## fluorite-type LuH2 (Fm-3m), (111) surface, 11.6 Å film
PBE+D3 results
density of states within about 0.2 eV of the Fermi energy: 0.206 states/eV per atom

## Cd1 S2 Zn1 (P3m1), (11-20) face, 3.9 Å film
HSE06@PBE results
calculated energy band gap: 3.6 eV

## Mo1 Ru1 (P-6m2), (11-20) face, 4.1 Å film
optB88-vdW results
remark: doubtful: it includes the strain energy of another functional's geometry
surface energy γ: 2.8 J m⁻²

## Nb2 S5 Se3 W2 (P3m1), As incorporated on the S sublattice (site 1 of 5), 1 in 15
PET-MAD-S 1.6 (machine-learned potential) results
remark: doubtful: it includes the strain energy of another functional's geometry
substitution energy: 1.9 eV

## Ni7Ag (Fm-3m), Co substituting for Ni (next to 2 Ag and 10 Ni), 3.57% Co
BLYP results
remark: doubtful
M$_{tot}$ per cell: 16.46 Bohr magnetons

## ScIn2GaO6 (P-6m2)
DFT (PBE) results
enthalpy of formation: -2.1 eV per atom

## Al1 As3 B1 In1 (Imm2), (100) face, 7.6 Å film
DFT (r2SCAN) results
surface energy γ: 0.6 J m⁻²

## K2 O1 S3 Y2 (Pm)
MACE-MPA-0 (machine-learned potential) results
volume: 24 A^3/atom

## Cd3F2BrCl3 (Fmm2)
DFT (PBEsol) results
remark: doubtful
m$_{h}$* (harmonic average over directions): 0.883 mₑ

## N2 W1 Zr1 (P-6m2), (11-20) face, 5.5 Å film
DFT (PBE) results
remark: doubtful: it includes the strain energy of another functional's geometry
surface energy γ: 0.8 J m⁻²

## Sb2SSeI2 (P21/m), Pb substituting for Sb (3-fold site), 1 in 8
PBE+D3(BJ) results
unit-cell parameter a: 8.546 Å
b: 4.064 Å
unit cell dimension c: 10.33 Å
mean dopant–neighbour distance over the 3 closest atoms: 2.885 Å
relative change in mean atomic volume: 0.355 %

## PtTe2, Ta substituting for Pt in a sheet, 1 in 12
DFT (PBE) results
M$_{tot}$ per cell: 0.999 Bohr magnetons
maximum spin magnetic moment on a single atom: 0.385 Bohr magnetons

## BaSrZnAs2 (P3m1)
PET-OMat-S (machine-learned potential) results
remark: without LO-TO splitting
highest optical phonon frequency at Γ: 179 cm-1

## WZ GaAs, (10-10) face, 10.4 Å film
PBE+D3(BJ) results
electron affinity: 3.9 eV
measured: GaAs (F-43m): electron affinity 4.07 eV (300 K)

## Bi1 O2 Sc1 Se1 (Cmcm)
DFT (r2SCAN) results
remark: doubtful: it includes the strain energy of another functional's geometry
enthalpy of formation: -2.1 eV per atom

## Cr$_{2}$GaC MAX phase (P6$_{3}$/mmc), (10-10) face, 7.4 Å film
DFT (PBEsol) results
net magnetization: 0.4 μB per atom

## Ni1 Pd1 (R-3m), (11-20) face, 6.6 Å film
DFT (PBEsol) results
work function Φ: 4.6 eV

## Li1 Mg7 (P-6m2), under +0.5% of biaxial strain in the (0001) plane
DFT (LDA) results
density of states within about 0.4 eV of the Fermi energy: 0.391 states/eV per atom

## C4 Cs4 Pd1 Pt1 (P-3m1), Co incorporated on the Pd sublattice, 1 in 4
hybrid DFT (HSE06) results
remark: doubtful
M$_{tot}$ per cell: 1 Bohr magnetons

## B2 C1 Ni2 Y1 (I4/mmm), (100) face, 5.3 Å film
MACE-MPA-0 (machine-learned potential) results
surface energy γ: 2.0 J m⁻²

## Ge2SSe, neutral Se vacancy in a sheet, 32-atom cell, from the pure elements
DFT (PBEsol) results
remark: doubtful
defect formation energy: 2.0 eV

## Ge1 Sb2 Sn1 Te5 (Cm), (010) face, 12.4 Å film
DFT (LDA) results
E$_{vac}$ − E$_{VBM}$: 4.7 eV

## S2 Sc2 Se1 (I-4m2), (100) face, 7.5 Å film
DFT (LDA) results
electron affinity: 5.4 eV

## Al1 As1 Ga5 P5 (Pm), Pb incorporated on the Ga sublattice (site 2 of 5), 20% Pb
DFT (LDA) results
unit-cell parameter a: 6.787 Å
b: 3.883 Å
unit cell dimension c: 9.784 Å
mean dopant–neighbour distance over the 4 closest atoms: 2.663 Å
relative change in mean atomic volume: 6.866 %